DFT results

## electron-impact ion-pair formation from gas-phase SnH3(NiPr2) yielding SnH3⁻ and rearranged NiPr2⁺
PBE0-D3(BJ)//ωB97X-D3(BJ) results
remark: not checked against measurements
0 K thermochemical limit for the reaction: 5.69 eV

## gas-phase dissociative ionization e⁻ + GeEtCl2 → GeEtCl + Cl⁺ + 2 e⁻
PBE0-D3(BJ)//ωB97X-D3(BJ) results
remark: not checked against measurements
0 K thermochemical limit for the reaction: 15.77 eV

## gas-phase ion-pair formation e⁻ + Si(NH2)(NMe2)3 → Si(NH2)(NMe2)2⁺ + NMe2⁻ + e⁻
PBE0-D3(BJ)//ωB97X-D3(BJ) results
remark: not checked against measurements
0 K thermochemical limit for the reaction: 8.69 eV

## gas-phase dissociative electron attachment e⁻ + Se(NH2)(OiPr) → Se(OiPr)⁻ + NH2
r2SCAN-D4//ωB97X-D3(BJ) results
remark: not checked against measurements
0 K thermochemical limit for the reaction: 0.67 eV

## dissociative attachment process e + SiH2(PH3) → H⁻ + SiH(PH3) in the gas phase
PBE0-D3(BJ)//ωB97X-D3(BJ) results
remark: not checked against measurements
0 K thermochemical limit for the reaction: 2.47 eV

## ionizing collision of an electron with a free CHF2CHF2 molecule producing CHF2CF2 + H⁺ + 2e, parent molecule: 1,1,2,2-tetrafluoroethane
r2SCAN-D4//ωB97X-D3(BJ) results
0 K thermochemical limit for the reaction: 17.74 eV

## the gas-phase dissociative ionization e⁻ + Mg(tBu)Cl → Mg(tBu)⁺ + Cl + 2 e⁻
ωB97M-V//ωB97X-D3(BJ) results
remark: not checked against measurements
0 K thermochemical limit for the reaction: 11.04 eV

## gas-phase dissociative ionization e⁻ + WOCl4(OMe2) → WCl4(OMe2) + O⁺ + 2 e⁻
B2GP-PLYP-D3(BJ)//ωB97X-D3(BJ) results
remark: not checked against measurements
0 K thermochemical limit for the reaction: 19.95 eV

## gas-phase dissociative ionization e⁻ + AlCl2(OEt) → AlCl2⁺ + OEt + 2 e⁻
CCSD(T)//ωB97X-D3(BJ) results
remark: not checked against measurements; a structure keeps a stray imaginary mode
0 K thermochemical limit for the reaction: 12.75 eV

## IrCl2Br⁺ + Br + 2e⁻ channel in electron ionization of gaseous IrCl2Br2
B2GP-PLYP-D3(BJ)//ωB97X-D3(BJ) results
remark: not checked against measurements; a ground state's spin is unsure
0 K thermochemical limit for the reaction: 11.18 eV

## electron-impact fragmentation of WClBr4 gas into the cation WClBr3⁺ and the atomic anion Br⁻
B2GP-PLYP-D3(BJ)//ωB97X-D3(BJ) results
remark: not checked against measurements
0 K thermochemical limit for the reaction: 6.72 eV

## ionizing collision of an electron with a free MnH2 molecule producing MnH + H⁺ + 2e
ωB97M-V//ωB97X-D3(BJ) results
remark: not checked against measurements; a ground state's spin is unsure
0 K thermochemical limit for the reaction: 16.52 eV

## gas-phase ion-pair formation e⁻ + Me2SO → CH3SO⁻ + CH3⁺ + e⁻, parent molecule: dimethyl sulfoxide
r2SCAN-D4//ωB97X-D3(BJ) results
remark: not checked against measurements
0 K thermochemical limit for the reaction: 11.31 eV

## the gas-phase dissociative ionization e⁻ + BF(OH)2 → BF(OH)⁺ + OH + 2 e⁻
ωB97M-V//ωB97X-D3(BJ) results
remark: not checked against measurements
0 K thermochemical limit for the reaction: 13.86 eV

## gas-phase dissociative ionization e⁻ + GeF4(NHMe2) → GeF4 + HNMe2⁺ + 2 e⁻
B2GP-PLYP-D3(BJ)//ωB97X-D3(BJ) results
remark: not checked against measurements
0 K thermochemical limit for the reaction: 9.17 eV

## electron-attachment-induced fragmentation of vapor-phase WOF into WF⁻ and neutral O
ωB97M-V//ωB97X-D3(BJ) results
remark: not checked against measurements
0 K thermochemical limit for the reaction: 6.27 eV

## gas-phase electron-impact dissociative ionization GaCl(NH3) + e⁻ → NH3⁺ + GaCl + 2e⁻
PBE0-D3(BJ)//ωB97X-D3(BJ) results
remark: not checked against measurements
0 K thermochemical limit for the reaction: 10.43 eV

## electron-attachment-induced fragmentation of vapor-phase IrBr(CO)2 into Ir(CO)2⁻ and neutral Br
ωB97M-V//ωB97X-D3(BJ) results
remark: not checked against measurements
0 K thermochemical limit for the reaction: 1.54 eV

## gas-phase dissociative ionization e⁻ + Ru(EtCp)Me(CO)2 → Ru(EtCp)(CO)2 + CH3⁺ + 2 e⁻
B2GP-PLYP-D3(BJ)//ωB97X-D3(BJ) results
remark: not checked against measurements
0 K thermochemical limit for the reaction: 12.19 eV

## ionizing collision of an electron with a free RhFCl2 molecule producing RhCl2 + F⁺ + 2e
CCSD(T)//ωB97X-D3(BJ) results
remark: not checked against measurements
0 K thermochemical limit for the reaction: 20.23 eV

## POI⁺ + I + 2e⁻ channel in electron ionization of gaseous POI2
PBE0-D3(BJ)//ωB97X-D3(BJ) results
remark: not checked against measurements
0 K thermochemical limit for the reaction: 10.57 eV

## dissociative attachment process e + AlH2F → F⁻ + AlH2 in the gas phase
ωB97M-V//ωB97X-D3(BJ) results
remark: not checked against measurements
0 K thermochemical limit for the reaction: 3.49 eV

## the gas-phase dissociative electron attachment e⁻ + CH2FCl → CHFCl + H⁻
ωB97M-V//ωB97X-D3(BJ) results
remark: not checked against measurements
0 K thermochemical limit for the reaction: 3.42 eV

## gas-phase dissociative ionization e⁻ + TeHPh → TePh⁺ + H + 2 e⁻
PBE0-D3(BJ)//ωB97X-D3(BJ) results
remark: not checked against measurements
0 K thermochemical limit for the reaction: 10.40 eV